{"formula": "ordered LaPd2As1.5P0.5", "sg": "P-4m2", "xc": "r2SCAN", "DOS(EF) [per eV per atom]": 0.30}